Co3Ni (Pm-3m), (111) surface, 4.0 Å film; CHGNet 0.3.0 (machine-learned potential); surface energy σ 1.49 J m⁻²
hexagonal aluminum monoselenide (AlSe) (P6$_{3}$mc, #186), atomically thin sheet, 1 layer; DFT-r2SCAN; electron affinity (EA) 3.74 eV